First-principles data

We ran learned potential, on a structure that it relaxed and DFT didn't on the Ni3Pt(001) surface (space group P2/m, monoclinic) (slab: large) and found that its ΔE_O* (MLFF energy and relaxation, not DFT-relaxed) is 1.19 eV.
We ran learned potential, on a structure that it relaxed and DFT didn't on the CsMoN16Si8Ta3(010) surface (space group Pmm2, orthorhombic) and found that its ΔE_O* (MLFF energy and relaxation, not DFT-relaxed) is 3.40 eV.